Calculated properties

alpha-bismuth ferrite, under +3.6% shear between [1-100] and [11-20]; r²SCAN0; calculated band gap: 4.77 eV
rhombohedral ScTi2CrO6 [R3, rhombohedral]; HSE (remark: doubtful); calculated band gap: 1.63 eV